First-principles data

compound	case	functional	remark	difference in vacancy-mediated diffusion activation energy from Cu self-diffusion, taken as barrier difference less vacancy binding energy [eV]
substitutional iridium on an copper site in a-Cu$_{50}$Zr$_{50}$	mean over sites	RPBE on r2SCAN geometries	the same calculation in r2SCAN missed its lab check; a learned potential made the glass; sites were chosen for an easy hop of the host's atom	0.13
substitutional tungsten on an copper site in a-Cu$_{50}$Ta$_{50}$	mean over sites	r²SCAN	this method missed its lab check; a learned potential made the glass; only 1 site gave a value; sites were chosen for an easy hop of the host's atom	0.20